Computed values

| Compound | Symmetry | System | Method | Remark | Result |
|---|---|---|---|---|---|
| tetragonal SiTa2 | I4/mcm | biaxially strained by -1.5% in the (001) plane | r2SCAN+rVV10 | - | DOS near EF (about ±0.2 eV) 0.487 states/eV per atom |
| monoclinic As2Ga3S3SbZn3 | Cm | - | SCAN+rVV10 | doubtful: it includes the strain energy of another functional's geometry | ΔE_mix vs. R3m ZnGaAsS and R3m ZnGaSbS 3.452 meV/atom |